Calculated properties

* Mn4AlIn3 (space group I4/mmm): MACE-MPA-0 (machine-learned potential) Hill shear modulus 41.66 GPa, polycrystalline Young's modulus (Hill) 107.3 GPa, highest Γ-point phonon frequency of the simulation cell 239.5 cm⁻¹, energy of mixing ΔE_mix (reference states: MnAl and MnIn, both in space group P4/mmm) 54.27 meV per atom, Poisson's ratio (Hill) 0.287, longitudinal acoustic velocity (polycrystalline average) 4.350 km/s
* ScTa2Zn6 (space group No. 191): PET-OMat-S (machine-learned potential) Hill shear modulus 70.81 GPa, polycrystalline Young's modulus (Hill) 177.1 GPa, second-order elastic constant C11 220.9 GPa, second-order elastic constant C12 60.47 GPa, second-order elastic constant C13 77.05 GPa, second-order elastic constant C33 194.5 GPa
* Cs2MgC2O6 (space group R-3m): MACE-MPA-0 (machine-learned potential) Hill shear modulus 14.42 GPa, polycrystalline Young's modulus (Hill) 35.38 GPa, second-order elastic constant C11 99.53 GPa, second-order elastic constant C12 40.70 GPa, second-order elastic constant C13 12.16 GPa, second-order elastic constant C33 6.49 GPa
* AcKSeTe (space group No. 160): DFT (PBEsol) Hill shear modulus 16.29 GPa, polycrystalline Young's modulus (Hill) 40.87 GPa, second-order elastic constant C11 57.03 GPa, second-order elastic constant C12 17.81 GPa, second-order elastic constant C13 17.24 GPa
* AlHfZn4 (space group No. 191): PET-OMAD-S (machine-learned potential) Hill shear modulus 22.08 GPa, polycrystalline Young's modulus (Hill) 61.45 GPa, second-order elastic constant C11 160.2 GPa, second-order elastic constant C12 62.05 GPa, second-order elastic constant C13 60.81 GPa, second-order elastic constant C33 163.4 GPa
* BaGa2O4 (space group No. 88): DFT (PBEsol) Hill shear modulus 23.92 GPa, polycrystalline Young's modulus (Hill) 66.79 GPa, second-order elastic constant C11 139.2 GPa, second-order elastic constant C12 54.97 GPa, second-order elastic constant C13 99.60 GPa
* CdCu2S4Ti (space group No. 121): DFT (PBEsol) Hill shear modulus 18.43 GPa, polycrystalline Young's modulus (Hill) 51.48 GPa, second-order elastic constant C11 100.4 GPa, second-order elastic constant C12 76.65 GPa, second-order elastic constant C13 73.06 GPa
* HfPbSe3 (space group No. 2): PET-MAD-S 1.6 (machine-learned potential) Hill shear modulus 13.48 GPa, polycrystalline Young's modulus (Hill) 34.16 GPa, Poisson's ratio (Hill) 0.267, longitudinal acoustic velocity (polycrystalline average) 2.425 km/s, transverse acoustic velocity vT in polycrystalline form 1.368 km/s, Debye temperature (elastic) 148.0 K
* CoFeRhSi (space group No. 216): HISS (remark: doubtful: the cell is unstable against strain in DFT) Hill shear modulus 106.9 GPa, polycrystalline Young's modulus (Hill) 275.7 GPa, second-order elastic constant C11 326.9 GPa, second-order elastic constant C12 164.2 GPa, second-order elastic constant C44 128.4 GPa, Poisson's ratio (Hill) 0.290
* Gd3InNa2S6 (space group No. 12): SevenNet-0 (machine-learned potential) Hill shear modulus 22.61 GPa, polycrystalline Young's modulus (Hill) 57.74 GPa, Poisson's ratio (Hill) 0.277, longitudinal acoustic velocity (polycrystalline average) 3.973 km/s, transverse acoustic velocity vT in polycrystalline form 2.208 km/s, Debye temperature (elastic) 251.7 K
* Ag2ScAlO4 (space group P-6m2), 2 + 2 superlattice: PET-OMat-S+D3(BJ) (machine-learned potential) Hill shear modulus 36.71 GPa, polycrystalline Young's modulus (Hill) 101.2 GPa, Poisson's ratio (Hill) 0.378
* CdHgSe4Zn2 (space group No. 156): PET-OMAD-S+D3(BJ) (machine-learned potential) Hill shear modulus 17.91 GPa, polycrystalline Young's modulus (Hill) 48.86 GPa, second-order elastic constant C11 79.64 GPa, second-order elastic constant C12 47.59 GPa, second-order elastic constant C13 44.24 GPa, second-order elastic constant C33 110.8 GPa
* AsGa3In3P5 (space group No. 156): DFT (PBEsol) Hill shear modulus 37.50 GPa, polycrystalline Young's modulus (Hill) 95.63 GPa, second-order elastic constant C11 125.4 GPa, second-order elastic constant C12 44.49 GPa, second-order elastic constant C13 38.28 GPa
* Ba2BrCl3H2 (space group No. 6): PET-OMat-S (machine-learned potential) Hill shear modulus 9.26 GPa, polycrystalline Young's modulus (Hill) 24.94 GPa, highest Γ-point phonon frequency of the simulation cell 4263 cm⁻¹, energy of mixing ΔE_mix (reference states: BaHBr2 and BaHCl2, both in space group P2/m) 6.398 meV per atom, Poisson's ratio (Hill) 0.347, longitudinal acoustic velocity (polycrystalline average) 3.327 km/s
* Ca2In4SiGe3 (space group Cm): PET-MAD-S 1.6 (machine-learned potential) Hill shear modulus 28.77 GPa, polycrystalline Young's modulus (Hill) 72.37 GPa, highest Γ-point phonon frequency of the simulation cell 283.4 cm⁻¹, energy of mixing ΔE_mix (reference states: CaIn2Ge2 and CaIn2Si2, both in space group P-3m1) -1.054 meV per atom, Poisson's ratio (Hill) 0.258, longitudinal acoustic velocity (polycrystalline average) 4.118 km/s
* CuGeZr2 (space group No. 123): MACE-MPA-0 (machine-learned potential) Hill shear modulus 35.73 GPa, polycrystalline Young's modulus (Hill) 96.39 GPa, second-order elastic constant C11 134.0 GPa, second-order elastic constant C12 83.67 GPa, second-order elastic constant C13 90.87 GPa, second-order elastic constant C33 165.0 GPa